Task: estimate the PBEsol on HSE06 geometries result for Cd on Ga's site next to Cd on Ga's site in wurtzite GaN (P63mc) (charge -1, spin 1/2, about Cs symmetry, nucleus: Ga with 4 N at 1.92 to 1.96 Å, 5.04 Å from the atom with the most spin, mean of 2 alike) (remark: the isotropic part lacks core polarization).
Answer: A_iso(⁶⁹Ga) -10.8 MHz and ⁶⁹Ga anisotropic hyperfine parameter b (A∥ = a + 2b) 1.17 MHz